DFT results

* MnBr2 (space group C2/m): vdW-DF-C09 net magnetization 0.00 Bohr magnetons per atom
* LaTiSr2O6 (space group Fm-3m): DFT-r2SCAN electronic DOS in a window of about ±0.2 eV centered on the Fermi energy 0.762 states/eV per atom
* AuCu5Sn6 (space group P-3m1), at 8 GPa: DFT-PBEsol electronic DOS in a window of about ±0.4 eV centered on the Fermi energy 0.294 states/eV per atom
* wurtzite InN: DFT-PBE compression modulus 111 GPa [experiment: bulk modulus 140 GPa (wurtzite, X-ray)]